| Formula | Symmetry | System | Theory | DOS near E$_F$ (about ±0.2 eV) [states/eV per atom] |
|---|---|---|---|---|
| TiNi3Zn2 | P-3m1 | (10-10) surface, 3.5 Å film | HISS | 0.272 |